| Formula | Case | Theory | Result |
|---|---|---|---|
| monoclinic HfO2 (P21/c) alloyed with Si and Sn at 6.25% and 6.25% of the metal sites, respectively | σ = 0, single SQS configuration, Hf28Si2Sn2O64 | r²SCAN+rVV10 | mean Bader charge on Si atoms 3.28 e; mean Bader charge on Hf atoms 2.72 e; mean Bader charge on Sn atoms 2.62 e; mean Bader charge on O atoms -1.38 e |
| ZrO2 in the tetragonal P42/nmc phase with 3.12% silicon and 3.12% titanium substitution on the cation sublattice | σ = 0, single SQS configuration, Zr30SiTiO64 | r²SCAN+rVV10 | mean Bader charge on Si atoms 3.30 e; mean Bader charge on Zr atoms 2.70 e; mean Bader charge on Ti atoms 2.34 e; mean Bader charge on O atoms -1.35 e |